First-principles data

We ran r2SCAN+rVV10//rev-vdW-DF2 on Mo(cyclo[C(CHCH3)CHCHCHCHCH])(PhEt) adsorbed on Mo(110) (PhEt: ethylbenzene) (remark: the same calculation in rev-vdW-DF2 missed its lab check) and found that its formation energy, ΔE$_{form}$, using solid Mo, CH$_4$ gas and H$_2$ gas as references is 12.92 eV.